| compound | symmetry | case | functional | remark | result | expt. |
|---|---|---|---|---|---|---|
| FeB-type TiSi | Pnma | (001) surface, 5.0 Å film | AM05 | - | density of states within about 0.2 eV of the Fermi level 1.218 states/eV per atom | - |
| BP | P-6m2 | neutral O interstitial, 36-atom cell | HSE06@PBE | - | theoretical widest gap near the Fermi level 0.954 eV; theoretical gap between filled and empty levels 0.954 eV | undoped BP (F-43m): band gap 2.0 eV (298 K) |
| Sn3Ge5 | P3m1 | In on the Sn site (InSn) (site 1 of 3), site fraction 1/12 | PBE+D3(BJ) | - | substitution energy 0.30 eV | - |
| InScAl2O6 | P21/c | (0 1 0) facet, film thickness 5.1 Å | DFT-LDA | doubtful: it includes the strain energy of another functional's geometry | surface energy 1.40 J/m² | - |
| MgZrN2 | R-3m | (11-20) facet, film thickness 8.0 Å | rVV10 | - | theoretical band gap 0.80 eV | - |
| AlSb | F-43m | (110) surface, 6.6 Å film | MS2 | - | electron affinity 4.91 eV | electron affinity 3.65 eV (single crystal, (110) face, photoelectric threshold minus gap) |
| ZnSiN2 | P3m1 | - | GGA-PBEsol | - | lowest optical phonon at the zone centre (negative if imaginary) 162.0 cm⁻¹ | - |
| TaWS2Se2 | P-6m2 | neutral antisite S on the Se sublattice (SSe), supercell size: 24 atoms | PBE+D3(BJ) | - | mean outward shift of the defect site's first shell of neighbours -0.021 Å; largest shift of a host atom 0.021 Å | - |
| Nb3Ir | Pm-3n | neutral Ir vacancy (VIr), supercell size: 32 atoms | GGA-PBE | - | density of states within about 0.4 eV of the Fermi level 0.860 states/eV per atom | - |
| Mg2SSe | R3m | neutral Mg vacancy (next to 3 S and 1 Se), 32-atom cell | LAK | - | net spin moment of the cell 2 μB; largest spin moment on one atom 0.385 μB | - |
| AuCuSn2 | P3m1 | Zn on the Cu site (ZnCu) (site 3 of 3), site fraction 1/9 | r²SCAN | doubtful | density of states within about 0.4 eV of the Fermi level 0.296 states/eV per atom | - |
| CoCu2 | P-3m1 | (0001) facet, film thickness 19.0 Å | GGA-PBE | - | density of states within about 0.2 eV of the Fermi level 0.831 states/eV per atom; spin polarisation near the Fermi level -58.79 %; largest spin moment on one atom 1.615 μB | - |
| CaZnF4 | Cmmm | (010) surface, 14.1 Å film | PBE0@PBE | - | theoretical smallest direct gap 7.678 eV | - |
| Ga3AlO6 | R3 | neutral Ga vacancy (site 3 of 3), 40-atom cell | AM05 | - | net spin moment of the cell 3 μB; largest spin moment on one atom 0.451 μB | - |
| TaNbAl6 | P4/mmm | neutral Al vacancy (next to 8 Al and 4 Nb), 32-atom cell | GGA-PBE | - | density of states within about 0.4 eV of the Fermi level 0.304 states/eV per atom | - |
| TiNbSi4 | F222 | - | GGA-PBEsol | - | volume 14.1 Å³ per atom | - |
| TiPdSi2 | P21/m | Sn on the Si site (SnSi) (9-fold site), Sn doping level: 6.25% | GGA-PBE | - | density of states within about 0.4 eV of the Fermi level 0.472 states/eV per atom | - |
| CdZn4Se5 | R3m | (11-20) facet, film thickness 4.1 Å | GGA-PBE | - | ionization potential 5.82 eV | - |
| PdNi | R-3m | Al substituting for Ni, 25% Al | GGA-PBE | doubtful | density of states within about 0.4 eV of the Fermi level 1.067 states/eV per atom; spin polarisation near the Fermi level -34.26 % | - |
| zinc-blende InN | - | (1 1 0) facet, film thickness 7.1 Å | revPBE+D3(BJ) | doubtful: it includes the strain energy of another functional's geometry | surface energy 1.77 J/m² | - |
| fluorite-type CoSi2 | Fm-3m | (111) surface, 9.2 Å film | DFT-LDA | - | work function 5.34 eV | CoSi2 (Fm-3m): work function 4.4 eV (approximate mid-value of reported values) |
| 3R-MoSe2 | R3m | sheet, 1 layer | PBE+D3(BJ) | - | electron affinity 3.74 eV | - |
| PdNb2S3Se3 | - | neutral Se vacancy (VSe) (site 1 of 3) in a sheet, supercell size: 27 atoms | r²SCAN | - | height between the outermost atoms 3.581 Å; mean outward shift of the defect site's first shell of neighbours 0.093 Å; largest shift of a host atom 0.197 Å | - |
| CrB-type ZrNi | - | (0 1 0) facet, film thickness 19.7 Å | EAM (force field) | - | surface energy 2.03 J/m² | - |